Calculated properties

Mg2Ag2Zn5Al [No. 127] / DFT-r2SCAN / unscreened intraband plasma energy: 6.02 eV / smallest principal value of unscreened ħω_p: 4.85 eV / ħω of the lowest plasmon: 11.50 eV / Q_LSP (−ε′/ε″) at 633 nm: 1.2 / solar energy absorption of an opaque layer: 18 % / visible transmittance T_vis at a film thickness of 10 nm: 16 %